{"compound": "wurtzite CdS (P63mc) with Ga on 1.39% of the Cd sites (2.8×10²⁰ cm⁻³)", "system": "periodic array of neutral dopants, at the undoped r2SCAN+rVV10 lattice, no spin-orbit coupling", "method": "r2SCAN meta-GGA", "remark": "the same calculation in HSE06 missed its lab check", "calculated ΔEg (undoped host, same electron density, jellium background) [eV]": -0.008, "absorption-edge upshift ΔE (undoped host + jellium, same electron concentration n) [eV]": 0.762, "m*e,opt of the undoped host at matched carrier density with jellium compensation [m0]": 0.304, "bare plasma frequency ωp of the dopant-free host with equally many electrons in jellium [eV]": 1.12}
{"compound": "2H-WS2 (space group P63/mmc) doped with 2.3×10²¹ cm⁻³ iodine occupying 6.25% of the sulfur sites", "system": "non-SOC calculation, bulk layered phase, ordered array of charge-neutral dopants, undoped lattice constants from r2SCAN+rVV10", "method": "r²SCAN on r²SCAN+rVV10 geometries", "remark": "the same calculation in HSE06 missed its lab check", "calculated ΔEg (undoped host, same electron density, jellium background) [eV]": -0.011}
{"compound": "BP (F-43m) with Te on 1.56% of the P sites (6.7×10²⁰ cm⁻³)", "system": "periodic array of neutral dopants, at the undoped r2SCAN lattice, no spin-orbit coupling", "method": "LAK on r²SCAN geometries", "remark": "the same calculation in HSE06 missed its lab check", "calculated ΔEg (undoped host, same electron density, jellium background) [eV]": -0.005, "m*e,opt of the undoped host at matched carrier density with jellium compensation [m0]": 0.378, "bare plasma frequency ωp of the dopant-free host with equally many electrons in jellium [eV]": 1.56}
{"compound": "MgZnO2(Pmc21):Si_Mg 6.25%, 1.3×10²¹ cm⁻³", "system": "ordered alloy phase, periodic dopants in the neutral charge state, undoped r2SCAN lattice vectors, spin-orbit effects omitted", "method": "HSE06 on r²SCAN geometries", "remark": "this method missed its lab check", "calculated ΔEg (undoped host, same electron density, jellium background) [eV]": -0.300, "absorption-edge upshift ΔE (undoped host + jellium, same electron concentration n) [eV]": 1.419, "m*e,opt of the undoped host at matched carrier density with jellium compensation [m0]": 0.548, "bare plasma frequency ωp of the dopant-free host with equally many electrons in jellium [eV]": 2.58}
{"compound": "germanium (space group Fd-3m) with a substitutional cadmium concentration of 1.4×10²¹ atoms/cm³ (3.12 at.%)", "system": "periodic neutral impurities, r2SCAN lattice of the undoped host, spin-orbit coupling neglected, conduction band minimum taken at the L point", "method": "TASK on r²SCAN geometries", "remark": "the same calculation in HSE06 missed its lab check; the band edge that is followed isn't the host's outermost in this method", "calculated band gap change of the undoped host at the same hole concentration in a jellium background [eV]": 0.033}
{"compound": "GaAs (F-43m) with Hg on 6.25% of the Ga sites (1.4×10²¹ cm⁻³)", "system": "periodic array of neutral dopants, at the undoped r2SCAN lattice, no spin-orbit coupling", "method": "r2SCAN meta-GGA", "remark": "the same calculation in HSE06 missed its lab check", "calculated band gap change of the undoped host at the same hole concentration in a jellium background [eV]": 0.012, "optical gap widening in a charged cell of the undoped host with as many holes and a uniform negative background [eV]": 0.650, "Drude effective mass of the pure host with as many valence-band holes on a homogeneous negative background [m0]": 0.439, "bare plasma energy of the undoped host with the same number of holes in jellium [eV]": 2.08}
{"compound": "wurtzite CdSe (P63mc) with In on 2.78% of the Cd sites (4.9×10²⁰ cm⁻³)", "system": "periodic array of neutral dopants, at the undoped r2SCAN+rVV10 lattice, no spin-orbit coupling", "method": "HSE06 on r²SCAN geometries", "remark": "this method missed its lab check", "calculated ΔEg (undoped host, same electron density, jellium background) [eV]": -0.058, "absorption-edge upshift ΔE (undoped host + jellium, same electron concentration n) [eV]": 1.222, "m*e,opt of the undoped host at matched carrier density with jellium compensation [m0]": 0.312, "bare plasma frequency ωp of the dopant-free host with equally many electrons in jellium [eV]": 1.47}
{"compound": "bulk InSb (F-43m) in which 6.25% of the indium sites are occupied by magnesium (impurity density 9.0×10²⁰ cm⁻³)", "system": "neutral dopants in a periodic supercell, lattice constants fixed at the undoped r2SCAN+rVV10 values, without SOC", "method": "HSE06 on r²SCAN geometries", "remark": "this method missed its lab check", "calculated band gap change of the undoped host at the same hole concentration in a jellium background [eV]": -0.018, "optical gap widening in a charged cell of the undoped host with as many holes and a uniform negative background [eV]": 0.593, "Drude effective mass of the pure host with as many valence-band holes on a homogeneous negative background [m0]": 0.394, "bare plasma energy of the undoped host with the same number of holes in jellium [eV]": 1.78}
{"compound": "ZnTe (F-43m) with As on 6.25% of the Te sites (1.1×10²¹ cm⁻³)", "system": "periodic array of neutral dopants, at the undoped r2SCAN+rVV10 lattice, no spin-orbit coupling", "method": "LAK on r²SCAN geometries", "remark": "the same calculation in HSE06 missed its lab check", "calculated band gap change of the undoped host at the same hole concentration in a jellium background [eV]": 0.005, "optical gap widening in a charged cell of the undoped host with as many holes and a uniform negative background [eV]": 0.458, "Drude effective mass of the pure host with as many valence-band holes on a homogeneous negative background [m0]": 0.552, "bare plasma energy of the undoped host with the same number of holes in jellium [eV]": 1.67}
{"compound": "heavily magnesium-doped AlSb (F-43m, 1.1×10²¹ dopant atoms/cm³ on 6.25% of the aluminum sites)", "system": "neutral dopants in a periodic supercell, lattice constants fixed at the undoped r2SCAN+rVV10 values, without SOC", "method": "r2SCAN meta-GGA", "remark": "the same calculation in HSE06 missed its lab check", "calculated band gap change of the undoped host at the same hole concentration in a jellium background [eV]": 0.034, "Drude effective mass of the pure host with as many valence-band holes on a homogeneous negative background [m0]": 0.446, "bare plasma energy of the undoped host with the same number of holes in jellium [eV]": 1.82}
{"compound": "hexagonal 2H-WS2 (P63/mmc) with W sites 3.12% occupied by V (5.7×10²⁰ dopants/cm³)", "system": "non-SOC calculation, bulk layered phase, ordered array of charge-neutral dopants, undoped lattice constants from r2SCAN+rVV10", "method": "HSE06 on r²SCAN+rVV10 geometries", "remark": "this method missed its lab check", "calculated band gap change of the undoped host at the same hole concentration in a jellium background [eV]": -0.045, "Drude effective mass of the pure host with as many valence-band holes on a homogeneous negative background [m0]": 0.694, "bare plasma energy of the undoped host with the same number of holes in jellium [eV]": 1.07}
{"compound": "In2O3:P (Ia-3, 6.25% of In sites, [P] = 1.9×10²¹ cm⁻³)", "system": "charge-neutral periodic doping, site bonded to 6 oxygen atoms, cell fixed to the undoped r2SCAN lattice, dopant site symmetry 2, no spin-orbit interaction", "method": "LAK on r²SCAN geometries", "remark": "the same calculation in HSE06 missed its lab check; the host is distorted throughout the cell", "calculated ΔEg (undoped host, same electron density, jellium background) [eV]": -0.038, "absorption-edge upshift ΔE (undoped host + jellium, same electron concentration n) [eV]": 2.274, "m*e,opt of the undoped host at matched carrier density with jellium compensation [m0]": 0.721, "bare plasma frequency ωp of the dopant-free host with equally many electrons in jellium [eV]": 2.70}
{"compound": "GaAlAs2 (P-4m2) at a substitutional Se doping level of 1.4×10²¹/cm³ (6.25% of As positions)", "system": "ordered alloy phase, periodic dopants in the neutral charge state, undoped r2SCAN lattice vectors, spin-orbit effects omitted", "method": "r2SCAN meta-GGA", "remark": "the same calculation in HSE06 missed its lab check", "calculated ΔEg (undoped host, same electron density, jellium background) [eV]": -0.006}
{"compound": "In2O3 (Ia-3) doped with niobium to 9.5×10²⁰ cm⁻³ (3.12% of the indium sites)", "system": "charge-neutral periodic doping, site bonded to 6 oxygen atoms, cell fixed to the undoped r2SCAN lattice, dopant site symmetry 2, no spin-orbit interaction", "method": "HSE06 on r²SCAN geometries", "remark": "this method missed its lab check; another form is close in energy, and other methods may prefer it", "calculated ΔEg (undoped host, same electron density, jellium background) [eV]": -0.215, "absorption-edge upshift ΔE (undoped host + jellium, same electron concentration n) [eV]": 1.595, "m*e,opt of the undoped host at matched carrier density with jellium compensation [m0]": 0.426, "bare plasma frequency ωp of the dopant-free host with equally many electrons in jellium [eV]": 2.48}
{"compound": "In2O3 (Ia-3) with Si on 1.56% of the In sites (4.8×10²⁰ cm⁻³)", "system": "periodic array of neutral dopants, site beside 6 O, at the undoped r2SCAN lattice, site symmetry -3, no spin-orbit coupling", "method": "LAK on r²SCAN geometries", "remark": "the same calculation in HSE06 missed its lab check; another form is close in energy, and other methods may prefer it", "calculated ΔEg (undoped host, same electron density, jellium background) [eV]": -0.002, "absorption-edge upshift ΔE (undoped host + jellium, same electron concentration n) [eV]": 0.820, "m*e,opt of the undoped host at matched carrier density with jellium compensation [m0]": 0.334, "bare plasma frequency ωp of the dopant-free host with equally many electrons in jellium [eV]": 1.40}